Calculated properties

HfZrO4 [Pc], interstitial O, polar orthorhombic phase, Hf and Zr in alternate (001) planes, charge -2 by r2SCAN → net Bader charge of one oxygen atom located 0.0 Å from the centre of the defect -1.26 e, ⟨q_Bader⟩ over 2 Zr atoms at 2.1 Å from the defect centre 2.65 e, net Bader charge of one hafnium atom located 2.1 Å from the centre of the defect 2.64 e, net Bader charge of one oxygen atom located 2.3 Å from the centre of the defect -1.29 e, ⟨q_Bader⟩ over 3 O atoms at 2.4 Å from the defect centre -1.31 e, net Bader charge of one oxygen atom located 2.5 Å from the centre of the defect -1.33 e
oxygen vacancy in amorphous Ga2O3, averaged across sites by HSE06 (relaxed in HSE06) (remark: a learned potential made the glass; not checked against measurements; in r2SCAN it would probably ionise first at most sites; a larger cell would probably lower r2SCAN's barrier at most sites) → lowest vacancy hopping barrier for a single hop in the 0 charge state 1.91 eV
amorphous InGaZnO_x (In/Ga/Zn molar ratio 5/1/3), O atom (bonded to 2 In, 1 Ga and 1 Zn; 2.69 Å from the defect) at interstitial H (charge -1; as H on metal; nearest metals Zn at 1.7 Å, In at 2.0 Å, In at 3.0 Å, Zn at 3.1 Å and In at 3.5 Å) by r2SCAN (remark: such values missed their lab check; a learned potential made the glass; usually not the lowest form at this charge; the sign means little, as η is near 1) → C_Q (e²qQ/h) of ¹⁷O 2.37 MHz, quadrupole asymmetry parameter η 0.94
Ir(111), with a quarter layer of O in fcc hollows (2×2), intact adsorbed benzotriazole, coverage 0.98 per nm² by r2SCAN on r2SCAN+rVV10 geometries → WF after adsorption 4.22 eV
single interstitial K atom in a-SiOCN:H with 11% H, defect charge +1, ensemble average over cells by r2SCAN+rVV10 on r2SCAN geometries (remark: not checked against measurements; the glass is a bond-switching model) → energy barrier to migrate 10 Å from the most stable site 1.13 eV
amorphous SiO2 with a free OH density of 1.4 nm⁻², etch step (*O)3Si(OH) + HF(g) → (*O)2SiF(OH) + *OH (HF breaking the Si-O back bond), Si site with initial Si-O bond lengths of 1.62, 1.64, 1.64 and 1.66 Å, cleavage of the 1.64 Å bond, 1.45 nm² surface cell by transition-state theory on HSE06-D3(BJ)//r2SCAN+rVV10 (remark: r2SCAN+rVV10 missed its lab check on barriers; one patch of a glass that a learned potential made; one site of one small amorphous model; the surface is metastable, as it has a lower form) → base-10 logarithm of the reaction rate in s⁻¹ per unoccupied site, starting from the gaseous reactant at 1 Torr and 25 °C -8.7, base-10 logarithm of the reaction rate in s⁻¹ per unoccupied site, starting from the gaseous reactant at 1 Torr and 250 °C -4.2, base-10 logarithm of the reaction rate in s⁻¹ per unoccupied site, starting from the gaseous reactant at 1 Torr and 600 °C -1.7
2H-MoSe2 [P63/mmc, #194], substitutional Cl on the Se site by HSE06 → minimum Cl–Mo interatomic distance in charge state 0 2.46 Å, off-center displacement of Cl (charge state 0) 0.07 Å, minimum Cl–Mo interatomic distance in charge state -1 2.53 Å, off-center displacement of Cl (charge state -1) 0.03 Å
near-interface Si dangling bond backed by three C, SiO2 on 4H-SiC(1-100), 0.4 Å from interface 2, 4H-SiC side by r2SCAN (remark: one site in one model; shallow levels aren't counted; a nearby site is lower; a lower state of another sort isn't counted) → equilibrium defect charge at EF − EV = 0, referenced to the 4H-SiC valence band 1 e, stable charge state for EF at the 4H-SiC conduction band minimum -1 e
extra Ir atom in fluorosilicate glass (SiOF) with 7% F, -1 charge state, Fermi level at the middle of the gap, averaged over supercells using the most stable site in each by HSE06 on r2SCAN geometries (remark: not checked against measurements; the glass is a bond-switching model) → E_sol vs. isolated Ir atom -0.11 eV
amorphous SiOₓ with x = 1.75 (modelled as Si40O70), reaction Si-O + HF → Si-F + H-O of one molecule with one Si-O bond, at one 1.62 Å bond picked as typical, with the attacked Si bonded to 4 O, and the leaving O to 2 Si at an angle of 125° to the bond by PBE0-D3(BJ) on r2SCAN+rVV10 geometries (remark: the glass is a bond-switching model) → calculated Γ-point band gap of the cell before the molecule is introduced 6.75 eV, calculated band gap Eg of the simulation cell (Γ point, pre-reactive complex) 6.73 eV
gaseous AlCl2(OPh), name: dichloro(phenoxo)aluminium by ωB97M-V//ωB97X-D3(BJ) → C 2p character of the vertically ionized orbital 81 %, O 2p character of the vertically ionized orbital 15 %, root-mean-square radius of the orbital emptied on vertical ionisation 2.0 Å
non-crystalline Si3N4 with 4.3 surface NH2 and 4.3 surface NH per square nanometer, reaction NH2* + imidazole → N2C3H3* + NH3, A = 1.16 nm², P = 10 Pa by transition-state theory on optB88-vdW//r2SCAN+rVV10 (remark: r2SCAN+rVV10 missed its lab check on sticking probabilities; its edge-sharing tetrahedra may be unusually reactive; one patch of a glass that a learned potential made; other bonds change too; the slab has a lower form; with estimated vibrations) → Arrhenius activation energy Ea with the adsorbed state as initial state, T = 250 °C 1.64 eV, log k (base 10, k in s⁻¹) for the surface reaction from the adsorbed state at 250 °C -3.5, lg(k_rev/s⁻¹), T = 250 °C 0.2, log10 of the reactive sticking coefficient at 250 °C -12.1
amorphous InGaZnO4, O atom (neighbours Zn at 2.01 Å (which has 5 O), In at 2.08 Å (5 O), In at 2.16 Å (5 O), Ga at 2.16 Å (4 O); 2.57 Å from the defect) at an O vacancy holding one H (charge +1; as H on metal; the missing O was bonded to 1 In, 2 Ga and 1 Zn; nearest metals Ga at 1.9 Å, Zn at 2.1 Å, In at 2.3 Å, Ga at 2.5 Å and Ga at 2.9 Å) by r2SCAN (remark: not checked against measurements; a learned potential made the glass; without the cell's charged background, about 0.2 eV higher per unit of positive charge; with the core hole its sign may differ) → initial-state O 1s binding energy relative to the average for oxygen in the defect-free film 0.04 eV, initial-state ΔBE(O 1s) vs. the same atom without the defect 0.67 eV
V_Ti on the Si/Ti-terminated (0001) surface of Mn5Si3-type Ti5Si3, ideal surface with the energetically preferred termination by PBEsol (remark: the same calculation in r2SCAN missed its lab check on pure metals' adatoms; its lowest form is Si vacancy plus Si on Ti's site; uses lower magnetic states in which it wasn't relaxed) → Em 2.65 eV, diffusion activation energy including the defect formation energy, for the stoichiometric crystal at 300 °C 4.19 eV, migration barrier counted from the lowest metastable state on its path 2.19 eV
CHCHCHC(ads) → CHCHC(ads) + CH(ads) on Pt(111) by harmonic transition-state theory on optB88-vdW//rev-vdW-DF2 (remark: the same calculation in rev-vdW-DF2 missed its lab check on barriers) → log10 of the forward rate coefficient in s⁻¹ at 200 °C -0.9, log10 of the forward rate coefficient in s⁻¹ at 300 °C 1.5, log10 of the forward rate coefficient in s⁻¹ at 400 °C 3.2, lg(k_rev/s⁻¹) at 300 °C, site-normalised, unit coverages 1.3
t-ZrO2:Ga (P42/nmc) with 12.5% Ga on the cation sublattice and 3.12% charge-compensating V_O on the O sublattice, in-plane lattice fixed to the polar phase's (111) plane at +2% biaxial strain, most stable orientation of this phase, one Zr28Ga4O62 special quasirandom structure by r2SCAN+rVV10 (remark: the tetragonal cell is distorted, and is tetragonal only on average) → average volume per cation 34.04 Å3, mean of the two in-plane normal stresses (positive in tension) 4.1 GPa
Ge-doped t-ZrO2 (P42/nmc) with 6.25% cation substitution and 3.12% of O sites vacant, the vacancies left uncompensated, stress-free, Zr30Ge2O62 SQS supercell, one configuration by r2SCAN+rVV10 (remark: not checked against measurements) → calculated energy gap (counting any defect levels) 3.02 eV
gas-phase reaction TaCl4(NEt2) → TaCl3(NEt2) + Cl by a collision-limit estimate on r2SCAN-D4//PBE0-D3(BJ) (remark: not checked against measurements) → log10 of an upper bound on the high-pressure rate constant in s⁻¹ at 200 °C -23.8, log10 of an upper bound on the high-pressure rate constant in s⁻¹ at 300 °C -16.6, log10 of an upper bound on the high-pressure rate constant in s⁻¹ at 400 °C -11.6
otherwise H-covered Si(001)-2×1, band of the antisymmetric stretch of H bonded to B and Si (mixed with the symmetric stretch of H bonded to B and Si; one mode per cell) at the reacting site after the step B2H6(g) → BH3* + BH3(g) (at the two atoms of one dimer (bare Si and bare Ge)), 2.4 nm² cell by PBEsol (remark: the product may have lower forms) → wave number (harmonic) 1450 1/cm
the reaction SiBrCl2* → SiBrCl* + Cl* on Si-terminated TiSi(210) (axes b < c < a) by rev-vdW-DF2 → TS Cl···Si distance (bond cleavage) 2.88 Å, magnitude of the TS imaginary frequency with the slab atoms held fixed 100 1/cm, Bader charge on the adsorbate in the transition state (net) -0.87 e, ZPE(TS) − ZPE(reactant state) -0.01 eV
Ge(100)(2×1) with two H atoms per dimer (one on each Ge), etch step (*Ge)2(*GeH)GeH + H2O(g) → (*Ge)2(*GeH)Ge(OH) + H2(g) (H2O replacing H), in-plane cell area of 1.28 nm² by transition-state theory on HSE06-D3(BJ)//r2SCAN+rVV10 with a CCSD(T) cluster correction (remark: r2SCAN+rVV10 missed its lab check on barriers) → base-10 logarithm of the reaction rate in s⁻¹ per unoccupied site, starting from the gaseous reactant at 1 Torr and 25 °C -29.4, base-10 logarithm of the reaction rate in s⁻¹ per unoccupied site, starting from the gaseous reactant at 1 Torr and 250 °C -15.6, base-10 logarithm of the reaction rate in s⁻¹ per unoccupied site, starting from the gaseous reactant at 1 Torr and 600 °C -8.0, log10(k/s⁻¹) for barrier crossing from the adsorbed state at 25 °C -23.7, log10(k/s⁻¹) for barrier crossing from the adsorbed state at 250 °C -8.7
e + TaHCl2 → H + TaCl2+ + 2e (dissociative ionization, gas phase) by B2GP-PLYP-D3(BJ)//ωB97X-D3(BJ) (remark: not checked against measurements) → reaction threshold energy from thermochemistry at 0 K 10.72 eV
e + PtO(OH)2 → O + Pt(OH)2+ + 2e (dissociative ionization, gas phase) by B2GP-PLYP-D3(BJ)//ωB97X-D3(BJ) (remark: not checked against measurements; a ground state's spin is unsure) → reaction threshold energy from thermochemistry at 0 K 12.95 eV
Mo [Im-3m, #229], tungsten as a solute on the (110) face, unreconstructed vicinal (5 4 -1) surface, steps along [1-11], terrace width 11.5 Å, one W per 8.1 Å of step length, W adatom at a terrace site by PBEsol → local magnetic moment on W 0.0 μB